With r²SCAN, we obtain for Ga on Al's site next to Y on Al's site in α-Al2O3 in R-3c (charge 0) (remark: such values missed their lab check, which had only other elements) an average change in aluminum 2p binding energy from its perfect-crystal value for 5 atoms 2.9 Å from the defect center (initial-state approximation) of -0.05 eV. With r²SCAN, we obtain for B on Al's site next to Hf on Al's site in wurtzite AlN in P63mc (charge +1) (remark: such values missed their lab check, which had only other elements) an Al 2p binding energy shift relative to defect-free bulk in the initial-state approximation (single atom 2.6 Å from the defect centre) of 0.59 eV, an Al 2p binding energy shift relative to defect-free bulk in the initial-state approximation (single atom 3.4 Å from the defect centre) of 0.44 eV, an initial-state ΔEB(Al 2p) w.r.t. perfect crystal (avg. of 2 atoms at r = 4.0 Å from defect center, lower-valued of 2 site types at this r) of 0.39 eV, an initial-state Al 2p core-level binding energy shift relative to the pristine crystal for an atom 4.0 Å from the defect center (higher value of 2 inequivalent site types at that distance) of 0.44 eV and an Al 2p binding energy shift relative to defect-free bulk in the initial-state approximation (single atom 4.5 Å from the defect centre) of 0.30 eV.